Calculated properties

[SCAN+rVV10] Mg₃ZnGe₂O₈ [P3̄m1, #164] (remark: doubtful: it includes the strain energy of another functional's geometry): ΔH_f = -2.37 eV/atom
[PET-MAD-S 1.6 (machine-learned potential)] HfTiSi2 [Pmn21]: ΔH_f = -0.82 eV/atom
[rVV10] Hg₃Ga₃TeSe₂I₃ [P31m, #157]: ΔH_f = -0.43 eV/atom
[r²SCAN+SOC] SrCuPtGa₂ [I4̄m2, #119]: ΔH_f = -0.58 eV/atom
[HSE] Pb₃S₂Se [P4/mmm, #123] (remark: doubtful: it includes the strain energy of another functional's geometry): ΔH_f = -0.56 eV/atom
[GGA-PBEsol] ordered Mg₀.₂Cd₀.₈Te [I4̄m2, #119]: ΔH_f = -0.46 eV/atom
[SCAN] ordered GaAs₀.₅Sb₀.₅ [Pmn2₁, #31]: ΔH_f = -0.24 eV/atom
[r²SCAN] MoTaAlC [P6̄m2, #187]: ΔH_f = -0.40 eV/atom